When the etch step (*Ge)2(*GeF)SiF + F(g) → (*Ge)2SiF2 + *GeF• (F• breaking the Si-Ge dimer bond, from the Si side) on Si0.5Ge0.5(100)-(2×1), with one F on each dimer atom (Si site, starting bonds (Å): F 1.59, Ge 2.38, Ge 2.39, Ge 2.46, cell 1.22 nm²) is calculated with HSE06-D3(BJ)//r²SCAN+rVV10 (remark: not checked against measurements; one random arrangement of the alloy), the reaction energy relative to the separated reactants is -4.20 eV.